r²SCAN gives ReB (No. 164) a mass density of 15.62 g cm⁻³, a cohesion energy of 7.24 eV atom⁻¹ and a N(E_F) of 0.308 per eV per atom.